RPBE run on copper impurity at the CSL Σ5 (310)[001] symmetric tilt boundary in fcc rhodium, 1 solute atom per 0.91 nm² (remark: only its sign in r2SCAN was checked against measurements) finished: Rice-Wang change in work of separation per solute atom, solute at its most stable site on either fracture surface (negative if embrittling) = -0.58 eV